Calculations on ordered Sn₀.₅Si₀.₅O₂ (space group I4₁md) (fixed SiGeO₄ cell) with AM05 yield a calculated minimum vertical band gap of 4.374 eV.
Calculations on CoAl (space group Pm-3m) (on the lattice of IrAl) with vdW-DF-cx yield a density of states within about 0.2 eV of the Fermi energy of 0.615 states/eV per atom, an average electron speed at the Fermi level of 2.659 10⁵ m/s and a largest on-site spin moment of 0.000 μB.
Calculations on Co1 Ga1 Nb2 S2 (space group Pm) with PET-OMat-S (machine-learned potential) yield a volume per atom of 15.6 Å³ per atom.
Calculations on Co1 Pt1 Ru1 Si6 (space group I4mm) with GGA-PBEsol yield a volumetric mass density of 6.736 g/cm3, a ⟨dNN⟩ of 2.364 Å, a lattice constant a of 3.830 Å, a c lattice constant of 17.60 Å and an avg. NN distance at the Pt site (8 neighbors) of 2.494 Å.
With GGA-PBE, we obtain for L12 Fe3Ga (space group Pm-3m) a density of states within about 0.2 eV of the Fermi energy of 0.463 states/eV per atom, a spin polarization near the Fermi level of -34.55 % and a largest on-site spin moment of 2.400 μB. Experiment gives Fe3Ga (Fm-3m) an ordered moment of 2.18 μB (for Fe, 298 K, site D).
With HSE06@PBE, we obtain for SiGe (space group Pm) (+0.8% uniaxial strain along [010]) a calculated bandgap of 0.79 eV. When Si0.5Ge0.5 (alloy, amorphous) is measured, the optical gap is 1.43 eV (film, hydrogenated a-Si,Ge:H, about 50 at.% Ge, magnetron sputtered, Tauc plot).
Calculations on Al1 Si1 Sr1 (space group P6̄m2) with r2SCAN meta-GGA yield a density of states within about 0.2 eV of the Fermi energy of 0.387 states/eV per atom and an average electron speed at the Fermi level of 6.009 10⁵ m/s.
With r2SCAN meta-GGA, we obtain for bct tin (space group I4/mmm) ([100] axis strained uniaxially by -2.4%) a calculated bandgap of 0.00 eV. In the lab, unstrained Sn (α, Fd-3m) shows a band gap of 0.0 eV (300 K).
Calculations on Ag1 Cd1 Hg2 Y4 (space group R3̄m) with MACE-MPA-0 (machine-learned potential) yield a formation energy of -0.43 eV per atom.
With r2SCAN meta-GGA, we obtain for ordered HfW₀.₅Mo₀.₅N₂ (space group C2/m) (at p = 4.5 GPa) a longest Hf–neighbour distance in the first coordination sphere of 2.251 Å and a volumetric strain of -1.397 %.
Calculations on Ge1 Si5 (space group P2/m) with Tersoff (force field) yield a minimum optical phonon frequency ω_min at the Γ point (imaginary modes negative) of 118.4 cm-1.
With MACE-MPA-0 (machine-learned potential), we obtain for ordered Ca₀.₅Sr₀.₅SnO₃ (space group P4/mmm) a minimum optical phonon frequency ω_min at the Γ point (imaginary modes negative) of -127.7 cm-1.